crystal & space group & case & functional & result & measured \\
\hline
Ti$_{2}$Cu$_{2}$Be$_{15}$ intermetallic & #166 & spin-orbit: if heavy & r2SCAN & electrical resistivity of a square nanowire 8 nm wide at 300 K (r2SCAN, with any SOC correction) 32.1 μΩ-cm & - \\
Y$_{3}$O$_{4}$F & #15 & - & r2SCAN & cell volume per atom 14.7 Å³/atom & - \\
barium zinc fluoride (Ba$_{2}$ZnF$_{6}$) & #139 & - & r2SCAN & cell volume per atom 15.1 Å³/atom & - \\
rutile CrO$_{2}$ & - & - & r2SCAN & α$_{V}$/3 at 300 K (r2SCAN, full QHA) 6.0 10⁻⁶/K; absolute ratio of negative- to positive-Grüneisen mode contributions to thermal expansion at 300 K, calculated with r²SCAN 1 %; mismatch between the r2SCAN average linear thermal expansion coefficient over 300–1000 K and 11 × 10⁻⁶/K 3.4 10⁻⁶/K & linear thermal expansion coefficient = 18.7 10⁻⁶/K (along a) \\